First-principles data

1. α-cristobalite SiO2(101) with 4.9 single silanols per nm², band of the O-H stretch of weakly hydrogen-bonded OH bonded to Si (the lower in wavenumber of 2 such; one mode per cell) at the reacting site after the step O-H* + MoCl5 → O-MoCl4* + HCl, 1.6 nm² cell: DFT-PBEsol (remark: such values missed their lab check in r2SCAN+rVV10; the product may have lower forms) harmonic wavenumber 3480 cm-1
2. AlTa2C in P6_3/mmc, No. 194, B interstitial, energetically preferred kick-out site, B on the C site with the C atom pushed off-lattice, B coordinated by 6 Ta: DFT-r2SCAN (remark: rough, from a coarse k-mesh) relaxation volume 7.0 Å³
3. Cl_i near the SiO2/Si3N4 interface, within amorphous SiO2, 2.5 Å off interface 2, attached to 1 N in charge state q = +1, to 1 Si in charge state q = -1: HISS (remark: one site in one model; shallow levels aren't counted; its depth differs with its charge) stable charge with the Fermi level at the VBM of amorphous Si3N4 1 e, stable charge with the Fermi level at the CBM of amorphous Si3N4 -1 e
4. amorphous oxide with a metal composition of In:Ga:Zn = 1:4:1, O atom (bonded to 3 Ga; 2.51 Å from the defect) at an O vacancy holding two H (charge 0; as two H on metals; the missing O was bonded to 1 In, 1 Ga and 1 Zn; nearest metals Zn at 2.1 Å, Ga at 2.2 Å, In at 2.6 Å, Ga at 2.8 Å and Zn at 3.1 Å): DFT-r2SCAN (remark: such values missed their lab check; a learned potential made the glass) quadrupole coupling C_Q of ¹⁷O 4.47 MHz, field-gradient asymmetry η 0.73
5. RhAl (rhodium aluminide) in Pm-3m, No. 221, under [100] uniaxial tensile stress: DFT-r2SCAN (remark: past the first instability in r2SCAN) true tensile stress (at 57.5% tensile strain) 44.7 GPa, true tensile stress (at 60% tensile strain) 44.4 GPa, true tensile stress (at 62.5% tensile strain) 43.8 GPa
6. decomposition of SiH2Cl2* to SiHCl2* + H* on Ni/Si-terminated NiSi(111) preloaded with 1.9 (Cp)/nm², 1.54 nm² surface supercell: harmonic transition-state theory on r2SCAN+rVV10//rev-vdW-DF2 (remark: the same calculation in rev-vdW-DF2 missed its lab check on clean surfaces' barriers; getting through the layer probably has a higher barrier; no saddle, as the path falls straight to the products) log10 of the backward rate constant in s⁻¹ (300 °C, per site at unit coverages) -0.3, log10 of the reaction probability per collision from the gas (300 °C, if the layer doesn't block it) -0.1
7. a shorted capacitor of polar (Pca21) Hf0.5Zr0.5O2 (001) between RuAl(110) electrodes, 10 cation planes thick, ordered alloy, CsCl-type RuAl strained to fit the film, abrupt single-domain model, polarization counted from cubic fluorite, at the interface that the polarization points away from: r2SCAN+rVV10 (remark: not checked against measurements) areal density of contacts from the film's Zr to the electrode's Al 2.5 per nm², shortest length of contacts from the film's Zr to the electrode's Al 2.96 Å, mean length of contacts from the film's Zr to the electrode's Al 2.98 Å, areal density of contacts from the film's Hf to the electrode's Al 5.0 per nm², shortest length of contacts from the film's Hf to the electrode's Al 3.08 Å, mean length of contacts from the film's Hf to the electrode's Al 3.23 Å
8. pristine (110) surface of rutile TiO2, ordered monolayer of the carboxylic acid C13H26O2 (R-COOH → RCOO* + H*, R = dodecyl, H* on a surface anion), 3.49 molecules per square nanometre, with 2 in the computational cell: rev-vdW-DF2 (remark: sensitive to the slab's thickness) number of gauche bonds in the tails 0 per cell, mean number of bonds to the surface 1.5 per molecule, mean bond length from the molecule's O to the surface's Ti 2.06 Å
9. short-circuited Rh(111)/Hf0.5Zr0.5O2(111)/Rh(111) capacitor with the film in the ferroelectric Pca2_1 phase, 6 cation planes thick, ordered alloy, fcc Rh strained to fit the film, abrupt single-domain model, polarization counted from cubic fluorite, with 1/2 O removed and 1/2 N added for each outermost cation at its top interface: RPBE on r2SCAN+rVV10 geometries (remark: not checked against measurements) difference between the polarities in the two interfaces' mean electron barrier (polarized up minus down) -0.14 eV, energy difference between the polarities (polarized up minus down) -0.04 J/m²
10. Cl on O's site in amorphous In-Ga-Zn oxide (In:Ga:Zn = 10:1:1), mean over sites: DFT-HSE06 (remark: a learned potential made the glass; not checked against measurements; the sites that gave a value needn't be typical; some of the neutral vacancies are shallow in r2SCAN, and may ionise in a larger cell) Fermi level, counted upwards from the conduction band minimum, at which the ion takes two electrons and parts into a neutral O vacancy and a distant ion (charge +1) 0.59 eV
11. gaseous BiMe3, name: trimethylbismuth: binary-encounter-Bethe (BEB) theory on G0W0 levels//ωB97X-D3(BJ) (remark: not checked against measurements) electron-impact ionization rate coefficient (Maxwellian electrons, kT = 2 eV) 6.9e-16 m³/s, electron-impact ionization rate coefficient (Maxwellian electrons, kT = 3 eV) 4.7e-15 m³/s, electron-impact ionization rate coefficient (Maxwellian electrons, kT = 5 eV) 2.7e-14 m³/s, electron-impact ionization rate coefficient (Maxwellian electrons, kT = 10 eV) 1.2e-13 m³/s
12. Y-substituted polar orthorhombic Hf0.5Zr0.5O2 with Y on 12.5% of cation sites and 3.12% of the O sites vacant to compensate it, (001) thin film, in-plane biaxial strain -2%, one Hf14Zr14Y4O62 quasirandom supercell, homogeneous ferroelectric switching along the Pbcm path in which O²⁻ penetrates the cation planes: DFT-r2SCAN (remark: the same calculation in r2SCAN+rVV10 missed its lab check; real films switch at far lower fields) intrinsic coercive field from the path's steepest slope (forward) 23.5 MV/cm, intrinsic coercive field from the path's steepest slope (backward) 30.5 MV/cm
13. m-zirconia, Ag substitutional on Zr, μ_tot(q = -2) = 1 μB, μ_tot(q = -3) = 0 μB: DFT-r2SCAN (remark: the host also self-traps holes; such values missed their lab check) emission width at 0 K (hole capture at charge -3) 0.41 eV
14. reaction CO* → C* + O* on Si-terminated NbSi2(10-12) precovered with 11.7 O per nm², 1.53 nm² surface supercell: RPBE//rev-vdW-DF2 (remark: not checked against measurements; the surface itself rearranges; the layer rearranges into a higher form than its reference, and a lower one may exist; the layer has a lower arrangement that the search missed; may include a further rebuilding of the surface) reaction energy (each species adsorbed separately) -0.53 eV
15. β-Si3N4(0001) with surface densities of 6.0 nm⁻² for NH2 and 6.0 nm⁻² for NH, one impact of a neutral 25 eV Ar atom, incident along the normal, aimed at a point 0.1 Å from the highest Si atom, on a line that passes 0.52 Å from H 0.9 Å above the top and 0.98 Å from N at the top, slab at 0 K: PBEsol on r2SCAN geometries (remark: not checked against measurements; one trajectory, not a mean) lasting energy change (of the relaxed slab and whatever left it, at rest, over the untouched slab and the free projectile) 1.45 eV
16. alpha-alumina in R-3c, No. 167, Ta interstitial, most stable geometry for each charge state: DFT-HSE06 (remark: the same atoms are lower as another defect; a doubtful state; the supercell may bias an open shell's anisotropy; not checked against measurements) lowest principal value of the elastic dipole (positive if it expands the crystal) (charge +4, Fermi level at the valence band top) 26.4 eV, middle principal value of the elastic dipole (positive if it expands the crystal) (charge +4, Fermi level at the valence band top) 26.4 eV, highest principal value of the elastic dipole (positive if it expands the crystal) (charge +4, Fermi level at the valence band top) 67.5 eV